Computed values

formula & symmetry & theory & atomic volume [Å3/atom] \\
\hline
orthorhombic Ag$_{2}$Al & Cmcm, orthorhombic & DFT-r2SCAN & 16 \\
triclinic Ca$_{16}$La$_{7}$AlSb$_{8}$O$_{48}$ & P1, triclinic & r2SCANh & 14 \\
LiRh5In6 & Pmmn & r2SCAN+rVV10 & 16 \\
Mg5Pt6Pb & P4/nmm & DFT-r2SCAN & 17 \\